Simulation summary

When a short-circuited SrNbO3/KNbO3/SrNbO3 (001) capacitor with a tetragonal P4mm film and NbO2-terminated electrodes (17 cation planes thick, ending in KO, cubic perovskite SrNbO3 strained to fit the film, started as one domain, polarity named as it started, at the interface that the polarization points toward) is calculated with r²SCAN+rVV10 (remark: not checked against measurements; the film split into two opposed domains, so its polarization and field are only means), the areal density of K(film)–Nb(electrode) contacts is 25.4 per nm², the d_min(K_film–Nb_electrode) is 3.47 Å, the average K(film)–Nb(electrode) contact distance is 3.47 Å, the areal density of K(film)–Sr(electrode) contacts is 6.3 per nm², the d_min(K_film–Sr_electrode) is 4.05 Å and the average K(film)–Sr(electrode) contact distance is 4.05 Å.